Simulation summary

## SnPbCs₂I₆ in #83
PBE results
remark: doubtful: it includes the strain energy of another functional's geometry
formation energy: -1.14 eV atom⁻¹

## Zn₅CdO₆ in #8
PBE results
formation energy: -1.33 eV atom⁻¹

## PbTh in #221
PBEsol results
formation energy: -0.22 eV atom⁻¹

## FeScO3 in R32
PBEsol results
remark: not the ground state
formation energy: -2.33 eV atom⁻¹

## TiZrSn₂O₆ in #123
SevenNet-l3i5 (machine-learned potential) results
formation energy: -2.21 eV atom⁻¹

## stannite CuZn2InS4 in I-42m
PET-MAD-S 1.6 (machine-learned potential) results
formation energy: -0.84 eV atom⁻¹

## Rh₄NbScLi₂ in #166
PBEsol results
remark: doubtful: it includes the strain energy of another functional's geometry
formation energy: -0.50 eV atom⁻¹

## Al₆VY in #65, ordering with Amm2 symmetry, 80% of pairs unlike
PET-OMAD-S (machine-learned potential) results
formation energy: -0.24 eV atom⁻¹

## MoW₂Te₆ in #156
r2SCAN+rVV10 results
formation energy: -0.15 eV atom⁻¹

## ordered ZnSe₀.₂Te₀.₈ in #44
r2SCAN results
formation energy: -0.61 eV atom⁻¹

## AlGaAg₂S₄ in #39
r2SCAN+rVV10 results
formation energy: -0.75 eV atom⁻¹

## Mg2Co3Cu3C2 in P-4m2
r2SCAN results
remark: doubtful: a missing or small moment may come from starting with too little spin, or none
formation energy: 0.15 eV atom⁻¹

## Fe2AsI in P-6m2
PET-OMat-S (machine-learned potential) results
formation energy: 0.18 eV atom⁻¹

## Gd₂S₂Se in #62
PBE+U results
formation energy: -2.26 eV atom⁻¹

## Zn2Sn2S3Se in Pm
rev-vdW-DF2 results
remark: doubtful: it includes the strain energy of another functional's geometry
formation energy: -0.52 eV atom⁻¹

## Sn₂SrPbO₆ in #225
MACE-MPA-0 (machine-learned potential) results
formation energy: -1.93 eV atom⁻¹

## HfCe in #166
PBEsol results
formation energy: 0.20 eV atom⁻¹

## ordered SnS₀.₆Se₁.₄ in #8
LDA results
remark: doubtful: it includes the strain energy of another functional's geometry
formation energy: -0.38 eV atom⁻¹

## ZnCdSSe in #160
PET-MAD-S 1.6 (machine-learned potential) results
formation energy: -0.86 eV atom⁻¹

## In₂BaP₂ in #194
PET-MAD-S 1.6 (machine-learned potential) results
formation energy: -0.78 eV atom⁻¹

## ordered Al₀.₅In₀.₅N in #38
PET-OMAD-S (machine-learned potential) results
remark: doubtful: it includes the strain energy of another functional's geometry
formation energy: -0.25 eV atom⁻¹

## ZrGa₂PbO₆ in #155
PBEsol results
formation energy: -2.04 eV atom⁻¹

## InCd₂Ag₄Pd in #166
BLYP results
formation energy: -0.05 eV atom⁻¹

## WMo in Cmmm
r2SCAN+SOC results
remark: doubtful: it includes the strain energy of another functional's geometry
formation energy: 0.01 eV atom⁻¹